Computed values

## tetragonal AlNi2Pd2 (I4/mmm)
PET-OMat-S (machine-learned potential) results
remark: without LO-TO splitting
highest optical phonon frequency at Γ: 293 1/cm